DFT results

Formula & Symmetry & System & Functional & Result \\
\hline
tetragonal thallium gallium selenide (TlGaSe$_2$) & No. 140 & (100) face & r²SCAN+rVV10 & specific surface energy 0.34 J/m2 \\
MnVO4 & Cm & - & r²SCAN+U & energy of the lowest non-altermagnetic order relative to the lowest altermagnetic order -48.8 meV per magnetic atom \\
hexagonal VNbSe$_4$ & No. 187 & - & r²SCAN+rVV10 & highest magnetic moment on any atom 1.11 Bohr magnetons; J$_s$ 0.17 T; magnitude of the spin polarization at the Fermi level 28 %; energy gain of the FM state over the most stable alternative spin configuration 20 meV per magnetic atom \\
BaCo2NbN3 & P21/c & - & r2SCAN & V/N 14.8 Å³/atom \\
rhombohedral Mn$_3$Mg$_5$O$_8$ & No. 166 & - & r²SCAN+U & heat of formation -2.63 eV per atom \\
orthorhombic cadmium tellurite (CdTeO$_3$) & No. 62 & - & r²SCAN+rVV10 & V/N 14.1 Å³/atom \\
orthorhombic VMn$_2$I$_6$ & No. 58 & - & r²SCAN+U+rVV10 & largest altermagnetic band splitting 0.23 eV; avg. altermagnetic splitting ΔE$_{avg}$ 0.032 eV; energy of the lowest non-altermagnetic order relative to the lowest altermagnetic order 1.7 meV per magnetic atom \\
monoclinic Y$_6$O$_{10}$ & No. 12 & - & r²SCANh & V/N 13.2 Å³/atom \\